formula & system & functional & remark & result \\
\hline
the aqueous conversion of [Bi(CH3N5)(OH)(H2O)4]²⁺ (pentagonal pyramidal, singlet, ligand bound by 1 ring N, protonated at ring N) to [Bi(CH3N5)(OH)(H2O)5]²⁺ (pentagonal bipyramidal, singlet, ligand bound by 1 ring N, protonated at ring N) & balanced by liquid water; ligand, in any protonation state: 5-aminotetrazolate & ωB97M-V/SMD//B3LYP-D4 with 12 explicit outer waters and a learned potential's vibrations & not checked against measurements; unsure by about 10 kJ/mol & standard ΔG at 25 °C 24.0 kJ mol⁻¹ \\
(110) face of germanium with one hydrogen atom bonded to each outermost atom & recoil ejection of GeH from the surface, recoil group: whole GeH, direction: outward normal, Ge-Ge bonds to surface: 3, depth of group's Ge below highest atom: 1.26 Å, cell: 1.36 nm², temperature: 0 K & RPBE on r2SCAN geometries & the same calculation in r2SCAN missed its lab check on differences between elements' cohesive energies & unrelaxed removal energy of neutral GeH (all atoms fixed) 5.09 eV \\